AlIrO3 (R3c) / DFT-r2SCAN / density: 9.08 g/cm³ / energy above competing phases: 209 meV/atom / cohesive energy: 5.72 eV/atom
Ti2MnFeRuCu (P4/nmm) / DFT-r2SCAN / density: 7.44 g/cm³ / energy above competing phases: 82 meV/atom / cohesive energy: 4.89 eV/atom / states at Fermi level: 0.51 per eV per atom